{"compound": "orthorhombic TiBrI₂", "space_group": "#40", "system": "+3% uniaxial deformation along [010]", "method": "PBEsol+SOC", "largest orbital moment on one atom, in size [μB]": 0.024}
{"compound": "tetragonal UCo₅Si₃", "space_group": "#123", "system": "under biaxial strain of +2.25% in the (001) plane, other dimensions fixed", "method": "PBEsol+SOC", "largest orbital moment on one atom, in size [μB]": 2.214}
{"compound": "tetragonal BaNdMn₂O₆", "space_group": "#123", "method": "LDA+U+SOC", "remark": "doubtful: the run may have ended in a false, metastable or unconverged electronic or spin state", "largest orbital moment on one atom, in size [μB]": 2.821}
{"compound": "tetragonal CrHfF₆", "space_group": "#139", "system": "ferromagnetic (110) planes stacked antiferromagnetically", "method": "PBEsol+SOC", "remark": "doubtful: differences from other cells or methods may come from unequal k-meshes, smearings or other settings", "largest orbital moment on one atom, in size [μB]": 0.020}